GaP (F-43m) with Ge replacing 3.12% of the Ga atoms (7.7×10²⁰ cm⁻³), periodic array of neutral dopants, at the undoped r2SCAN lattice, site symmetry -43m by r2SCAN (remark: not checked against measurements) => mean nearest-neighbour distance of germanium 2.386 Å, off-site displacement of the germanium atom 0.00 Å, mean bond distance between the atom to be replaced and its first neighbours in the perfect host crystal 2.361 Å
Ge-doped BP (F-43m, 6.25% of B sites substituted, 2.7×10²¹ cm⁻³), periodic array of neutral dopants, at the undoped r2SCAN lattice, site symmetry -43m by r2SCAN (remark: not checked against measurements) => mean nearest-neighbour distance of germanium 2.214 Å, off-site displacement of the germanium atom 0.00 Å, mean bond distance between the atom to be replaced and its first neighbours in the perfect host crystal 1.964 Å